Calculated properties

formula & case & theory & remark & result \\
\hline
molecular H₂ interstitial defect in amorphous InGaO (In/Ga = 1/2) & void-adjacent site average & HISS + transition-state theory with r2SCAN prefactors & a learned potential made the glass; not checked against measurements & log10 rate of the lowest-barrier H₂ diffusion hop, in s⁻¹, charge state 0, T = 100 °C -2.0; log10 rate of the lowest-barrier H₂ diffusion hop, in s⁻¹, charge state 0, T = 250 °C 2.1; log10 rate of the lowest-barrier H₂ diffusion hop, in s⁻¹, charge state 0, T = 400 °C 4.4 \\
V_O filled by two H in low-density amorphous InGaZnO₄ (mass density 5.24 g/cm³) & averaged over sites & r2SCAN + transition-state theory & a learned potential made the glass; not checked against measurements & log10 of the lowest-barrier reaction rate (per second) from two H on metals to one H on metal and a hydroxyl at 100 °C in charge state 0 -6.8; log10 of the lowest-barrier reaction rate (per second) from two H on metals to one H on metal and a hydroxyl at 250 °C in charge state 0 -1.1; log10 of the lowest-barrier reaction rate (per second) from two H on metals to one H on metal and a hydroxyl at 400 °C in charge state 0 2.2 \\
H interstitial in 5:1:6 (In:Ga:Zn) amorphous In-Ga-Zn oxide & averaged over sites & r2SCAN + transition-state theory & a learned potential made the glass; not checked against measurements; in r2SCAN it would probably ionise first at some sites & lg(k/s⁻¹) for the lowest-barrier H jump from metal to metal at 100 °C in charge state -1 2.7; lg(k/s⁻¹) for the lowest-barrier H jump from metal to metal at 250 °C in charge state -1 5.7; lg(k/s⁻¹) for the lowest-barrier H jump from metal to metal at 400 °C in charge state -1 7.3 \\
H_O (one H on an O site) in amorphous In₂O₃ & averaged over sites & r2SCAN + transition-state theory & a learned potential made the glass; not checked against measurements; in r2SCAN it would probably ionise first at most sites & lg(k/s⁻¹) for the lowest-barrier H jump from metal to metal at 100 °C in charge state +1 -10.1; lg(k/s⁻¹) for the lowest-barrier H jump from metal to metal at 250 °C in charge state +1 -3.4; lg(k/s⁻¹) for the lowest-barrier H jump from metal to metal at 400 °C in charge state +1 0.3 \\
H interstitial in 1:1:2 (In:Ga:Zn) amorphous In-Ga-Zn oxide & averaged over sites & HISS + transition-state theory with r2SCAN prefactors & a learned potential made the glass; not checked against measurements; in r2SCAN it would probably ionise first at some sites & lg(k/s⁻¹) for the lowest-barrier H jump from metal to metal at 100 °C in charge state -1 1.5; lg(k/s⁻¹) for the lowest-barrier H jump from metal to metal at 250 °C in charge state -1 4.9; lg(k/s⁻¹) for the lowest-barrier H jump from metal to metal at 400 °C in charge state -1 6.7 \\
molecular H₂ interstitial defect in amorphous GaZnO (Ga/Zn = 1/5) & void-adjacent site average & r2SCAN + transition-state theory & a learned potential made the glass; not checked against measurements & log10 rate of the lowest-barrier H₂ diffusion hop, in s⁻¹, charge state 0, T = 100 °C 1.2; log10 rate of the lowest-barrier H₂ diffusion hop, in s⁻¹, charge state 0, T = 250 °C 4.4; log10 rate of the lowest-barrier H₂ diffusion hop, in s⁻¹, charge state 0, T = 400 °C 6.1 \\
interstitial H in amorphous Ga2O3 & mean over sites & r2SCAN + transition-state theory & a learned potential made the glass; not checked against measurements & log10(rate/s⁻¹) at T = 100 °C, Grotthuss-type proton hop from O to O with the lowest barrier, charge +1 4.8; log10(rate/s⁻¹) at T = 250 °C, Grotthuss-type proton hop from O to O with the lowest barrier, charge +1 7.2; log10(rate/s⁻¹) at T = 400 °C, Grotthuss-type proton hop from O to O with the lowest barrier, charge +1 8.5 \\
hydrogen interstitial (H_i) in amorphous In-Ga oxide with In:Ga = 3:1 & averaged over sites & HISS + transition-state theory with r2SCAN prefactors & a learned potential made the glass; not checked against measurements; in r2SCAN it would probably ionise first at some sites & lg(k/s⁻¹) for the lowest-barrier H jump from metal to metal at 100 °C in charge state -1 2.3; lg(k/s⁻¹) for the lowest-barrier H jump from metal to metal at 250 °C in charge state -1 5.3; lg(k/s⁻¹) for the lowest-barrier H jump from metal to metal at 400 °C in charge state -1 7.0 \\
interstitial H₂ in amorphous InGaZnO_x (In:Ga:Zn = 1:2:1) & void-adjacent site average & DD-PBE0 + transition-state theory with r2SCAN prefactors & a learned potential made the glass; not checked against measurements & log10 rate of the lowest-barrier H₂ diffusion hop, in s⁻¹, charge state 0, T = 100 °C -0.9; log10 rate of the lowest-barrier H₂ diffusion hop, in s⁻¹, charge state 0, T = 250 °C 2.9; log10 rate of the lowest-barrier H₂ diffusion hop, in s⁻¹, charge state 0, T = 400 °C 5.0 \\
oxygen vacancy (V_O) in amorphous gallium zinc oxide with Ga:Zn = 1:1 & averaged over sites & HSE06 + transition-state theory with r2SCAN prefactors & a learned potential made the glass; not checked against measurements & lg(k/s⁻¹) of lowest-barrier vacancy hopping at 100 °C in charge state +2 2.5; lg(k/s⁻¹) of lowest-barrier vacancy hopping at 250 °C in charge state +2 5.5; lg(k/s⁻¹) of lowest-barrier vacancy hopping at 400 °C in charge state +2 7.2 \\
an O vacancy holding one H in amorphous In-Ga oxide (In:Ga = 1:1) & mean over sites & HISS + transition-state theory with r2SCAN prefactors & a learned potential made the glass; not checked against measurements; in r2SCAN it would probably ionise first at some sites & lg(k/s⁻¹) for the lowest-barrier H jump from metal to metal at 100 °C in charge state +1 -9.6; lg(k/s⁻¹) for the lowest-barrier H jump from metal to metal at 250 °C in charge state +1 -3.0; lg(k/s⁻¹) for the lowest-barrier H jump from metal to metal at 400 °C in charge state +1 0.0 \\
H interstitial in 3:1:2 (In:Ga:Zn) amorphous In-Ga-Zn oxide & averaged over sites & DD-PBE0 + transition-state theory with r2SCAN prefactors & a learned potential made the glass; not checked against measurements; only 8 of 28 sites gave a value; in r2SCAN it would probably ionise first at some sites; a larger cell would probably lower r2SCAN's barrier at most sites & log10(k/s⁻¹) for the lowest-barrier M–H → hydroxyl conversion at 100 °C, q = -1 -3.1; log10(k/s⁻¹) for the lowest-barrier M–H → hydroxyl conversion at 250 °C, q = -1 1.6; log10(k/s⁻¹) for the lowest-barrier M–H → hydroxyl conversion at 400 °C, q = -1 4.2 \\
interstitial H in amorphous In-Zn oxide (In:Zn = 1:1) & mean over sites & r2SCAN + transition-state theory & a learned potential made the glass; not checked against measurements & log10(rate/s⁻¹) at T = 100 °C, Grotthuss-type proton hop from O to O with the lowest barrier, charge +1 4.7; log10(rate/s⁻¹) at T = 250 °C, Grotthuss-type proton hop from O to O with the lowest barrier, charge +1 7.1; log10(rate/s⁻¹) at T = 400 °C, Grotthuss-type proton hop from O to O with the lowest barrier, charge +1 8.2 \\
O vacancy filled by one H in amorphous In-Ga-Zn oxide, In:Ga:Zn atomic ratio 1:3:6 & averaged over sites & HSE06 (relaxed in HSE06) + transition-state theory with r2SCAN prefactors & a learned potential made the glass; not checked against measurements & lg(k/s⁻¹) for the lowest-barrier H jump from metal to metal at 100 °C in charge state +1 -7.0; lg(k/s⁻¹) for the lowest-barrier H jump from metal to metal at 250 °C in charge state +1 -1.3; lg(k/s⁻¹) for the lowest-barrier H jump from metal to metal at 400 °C in charge state +1 1.9 \\
an interstitial H2 molecule in amorphous In-Ga-Zn oxide (In:Ga:Zn = 3:2:1) & mean over sites beside voids & r2SCAN + transition-state theory & a learned potential made the glass; not checked against measurements & log10 rate of the lowest-barrier H₂ diffusion hop, in s⁻¹, charge state 0, T = 100 °C -3.6; log10 rate of the lowest-barrier H₂ diffusion hop, in s⁻¹, charge state 0, T = 250 °C 0.9; log10 rate of the lowest-barrier H₂ diffusion hop, in s⁻¹, charge state 0, T = 400 °C 3.4 \\
V_O filled by two H in amorphous In-Ga-Zn-O, In:Ga:Zn = 2:3:1 & averaged over sites & HSE06 (relaxed in HSE06) + transition-state theory with r2SCAN prefactors & a learned potential made the glass; not checked against measurements; in r2SCAN it would probably ionise first at some sites; a larger cell would probably lower r2SCAN's barrier at some sites & log10 rate constant (s⁻¹) for the lowest-barrier formation of H₂ from two metal-bound H, q = 0, T = 100 °C -4.7; log10 rate constant (s⁻¹) for the lowest-barrier formation of H₂ from two metal-bound H, q = 0, T = 250 °C 0.5; log10 rate constant (s⁻¹) for the lowest-barrier formation of H₂ from two metal-bound H, q = 0, T = 400 °C 3.4 \\